When Ca3MgO (Pm-3m) is calculated with r2SCAN+rVV10, the elastic shear modulus is 27 GPa and the elastic modulus is 68 GPa. We ran r2SCAN+U on Co2P2O7 (P21/c) and found that its ρ is 4.09 g/cc and its energy relative to competing phases is -15 meV per atom. When Mg9V10O24 (P-1) is calculated with r2SCAN+U, the energy to create one oxygen vacancy on a crystal facet is 5.02 eV. When CsCl-type GdCd (211) is calculated with DFT-r2SCAN, the electron work function is 3.2 eV.